Calculated properties

bare Mo(110), reaction Ru(EtCp)2 → C14H17Ru* + H* (by C-H scission; Ru(EtCp)2 = bis(ethylcyclopentadienyl)ruthenium) at a full inhibitor layer of butylphosphonic acid (bound by BuPO3H2 → PC4H10O3* + ½ H2; 5.9 per nm²), 1.54 nm² cell, gas at 10 Pa by transition-state theory on rev-vdW-DF2//r²SCAN+rVV10 (remark: not checked against measurements; a surface atom is drawn up, over an unknown barrier; an inhibitor lifts off the surface, over an unknown barrier; from a constrained structure, not a true saddle; includes a rearrangement of the surface; its electronic state is in doubt; the final products' energy is unknown; the inhibitors move aside, over an unknown barrier; with estimated vibrations) -> log10 of the net turnover frequency in s⁻¹ at 150 °C, neglecting competing reactions -103.4, log10 of the net turnover frequency in s⁻¹ at 250 °C, neglecting competing reactions -83.9, log10 of the net turnover frequency in s⁻¹ at 350 °C, neglecting competing reactions -70.7
α′-Ag3In (Pm-3m), r2SCAN structure by HSE06 + Boltzmann transport with a constant relaxation time (remark: the same calculation in r2SCAN missed its lab check on Hall coefficients for a constant mean free path) -> weak-field ordinary Hall coefficient at 295 K -0.208 ×10⁻¹⁰ m³/C
the reaction Ru(acac)* → Ru* + acac* on Ru/Si-terminated CsCl-type RuSi(110), acac: acetylacetonate by harmonic transition-state theory on r²SCAN+rVV10//rev-vdW-DF2 (remark: the same calculation in rev-vdW-DF2 missed its lab check on barriers) -> lg(k<sub>fwd</sub>/s⁻¹) at 200 °C 2.3, lg(k<sub>fwd</sub>/s⁻¹) at 300 °C 4.1, lg(k<sub>fwd</sub>/s⁻¹) at 400 °C 5.4, log10 of the reverse rate coefficient in s⁻¹ per surface site at 300 °C, for unit coverages of the reacting species 10.6
α-GaN, Ar diffusing interstitially, path: the lowest for long-range travel within one plane, charge 0 by HSE06 hybrid DFT (remark: not checked against measurements) -> diffusion energy barrier 1.20 eV, activation volume for migration (positive when the barrier increases with pressure) 1.2 Å3, slope of migration energy vs. tensile biaxial strain in the (001) plane -236 meV/%, minimum strain derivative of the migration barrier over orientations, uniaxial stress along [100] (tensile strain positive) -85 meV/%, max. dE_m/dε over orientations (uniaxial stress ∥ [100], tensile ε > 0) -70 meV/%
Ru (P6<sub>3</sub>/mmc), atomic nitrogen adsorbed on the (0001) surface, hcp-site N at the close-packed, square-faceted A step, with 2 N–Ru bond(s) to the step edge and 1 to the terrace, one N every 8.1 Å along the step, on unreconstructed vicinal (01-19) with alternating A and B steps an average of 10.5 Å apart by DFT (PBEsol) -> vertical distance above the unrelaxed step edge 0.87 Å, lateral distance from the unrelaxed step edge (positive towards the lower terrace) -0.71 Å, d<sub>min</sub>(N-Ru) 1.90 Å
gaseous Al(SH)3 by PBE0-D3(BJ) -> permanent dipole moment 0.02 D, energy of the highest-lying occupied molecular orbital -7.79 eV, calculated H-L gap 6.81 eV, ZPE 74.9 kJ/mol, standard-state entropy at 298 K 357 J/(mol K), calculated harmonic wavenumber of the strongest IR absorption band 544 cm-1
gas-phase reaction TaCp(CO)4 → Ta(CO)4 + Cp by a collision-limit estimate on PBE0-D3(BJ) with Lindemann falloff (remark: not checked against measurements) -> lg(k<sub>upper</sub> / s⁻¹) at 300 °C, 100 Pa of N<sub>2</sub> -25.5
AlCu(100) surface (C2/m), outer planes as cut: Al/Cu/AlCu/Cu at depths of 0.0/0.1/1.2/2.3 Å, axes: 12.1 × 4.1 × 6.9 Å by rev-vdW-DF2 (remark: not checked against measurements) -> work function φ 4.30 eV
gaseous Ba(dmae)2, dmae: 2-dimethylaminoethoxo by PBE0-D3(BJ) -> permanent dipole moment 4.60 D, energy of the highest-lying occupied molecular orbital -5.62 eV, calculated H-L gap 4.86 eV, ZPE 750.8 kJ/mol, standard-state entropy at 298 K 548 J/(mol K), calculated harmonic wavenumber of the strongest IR absorption band 2968 cm-1
Si(111):H (1 H per top Si), etch step (*Si)SiHCl2 + HF(g) + H2O(g) → *SiH + H2O(g) + SiHCl2F(g) (HF breaking the last Si-Si back bond, with H2O as the proton's relay), 1.15 nm² surface cell by r²SCAN+rVV10 -> bond length d_Si–H in the product for the bond formed in the reaction 1.50 Å
RhF<sub>2</sub>* → RhF* + F* on Rh(111) by optB88-vdW//rev-vdW-DF2 (remark: the same calculation in rev-vdW-DF2 missed its lab check; no saddle, as the path falls straight to the products) -> forward barrier on the proposed reaction coordinate, measured from the adsorbed reactant 0.46 eV
Zr<sub>5</sub>Sb<sub>3</sub>S (P6<sub>3</sub>/mcm), structure optimized with r2SCAN by LAK + Boltzmann transport with a constant relaxation time (remark: the same calculation in r2SCAN missed its lab check on Hall coefficients for a constant mean free path; a component's sign depends on the scattering that is assumed; so anisotropic that a polycrystal's value can lie far from the mean) -> ordinary low-field Hall coefficient R<sub>H</sub> for B ∥ a at 295 K (negative for electrons) -1.44 ×10⁻¹⁰ m³/C, ordinary Hall coefficient R<sub>0</sub> in the low-field limit (T = 295 K, H ∥ c, negative for electrons) 6.83 ×10⁻¹⁰ m³/C, ordinary Hall effect (OHE) coefficient averaged over orientations at 295 K (weak field, negative for electrons) 1.32 ×10⁻¹⁰ m³/C